Simulation summary

Calculations on Ba3OSc in Pm-3m, cubic with vdW-DF yield a density of states within about 0.4 eV of the Fermi level of 1.588 states/eV per atom, a shear modulus (Hill average) of 10.00 GPa, a Young's modulus (Hill average) of 27.11 GPa, an elastic constant C11 of 35.93 GPa, an elastic constant C12 of 28.97 GPa and an elastic constant C44 of 19.57 GPa.

Calculations on V substituting for Zr in Zr3Mo3N4 in R32 (1 in 12) with PBEsol yield a density of states within about 0.4 eV of the Fermi level of 0.541 states/eV per atom.

Calculations on Au substituting for Ir in Fe3Ir in R-3m (1 in 8) with r2SCAN yield a density of states within about 0.4 eV of the Fermi level of 0.519 states/eV per atom, a spin polarisation near the Fermi level of -34.51 %, a net spin moment of the cell of 75.22 μB and a largest spin moment on one atom of 3.016 μB.

Calculations on Ti replacing Ni in L12 FeNi3 (site fraction 1/24) with N12 (remark: doubtful) yield a density of states within about 0.4 eV of the Fermi level of 1.026 states/eV per atom, a spin polarisation near the Fermi level of -58.02 %, a net spin moment of the cell of 32.89 μB and a largest spin moment on one atom of 2.725 μB.

Calculations on vanadium replacing Ta (8-fold site) in Al3Ta4 in P6/mmm, hexagonal (site fraction 1/16) with HSE06 yield a density of states within about 0.4 eV of the Fermi level of 0.596 states/eV per atom.

Calculations on Pb substituting for In in Au4Zn3In in Pmma (1 in 4) with HSE06 yield a density of states within about 0.4 eV of the Fermi level of 0.223 states/eV per atom.

Calculations on AgF6Pt in R-3, rhombohedral with HSEsol yield a density of states within about 0.4 eV of the Fermi level of 0.573 states/eV per atom.

Calculations on Zn replacing Au in Au2CoSc3 in P4/mmm, tetragonal (25% Zn doping) with r2SCAN yield a density of states within about 0.4 eV of the Fermi level of 0.581 states/eV per atom, a spin polarisation near the Fermi level of 11.92 % and a largest spin moment on one atom of 1.424 μB.

With LDA, we obtain for C5N3Zr8 in R-3m, rhombohedral a density of states within about 0.4 eV of the Fermi level of 0.245 states/eV per atom.

With PBEsol, we obtain for a neutral Cr interstitial in C3Cr2Ta4 in P3m1, trigonal (simulation box of 36 atoms) a density of states within about 0.4 eV of the Fermi level of 0.493 states/eV per atom.

Calculations on neutral antisite Ru on the W sublattice in Ru5Si4W in P4/mmm, tetragonal (simulation box of 40 atoms) with optPBE-vdW yield a density of states within about 0.4 eV of the Fermi level of 0.287 states/eV per atom.

With HSE03, we obtain for Te replacing Cu in T′-CuLa2O4 in I4/mmm, tetragonal (site fraction 1/5) (remark: doubtful: the average over energy may be far from the value at the Fermi level itself, and can even change the other way) a density of states within about 0.4 eV of the Fermi level of 0.099 states/eV per atom.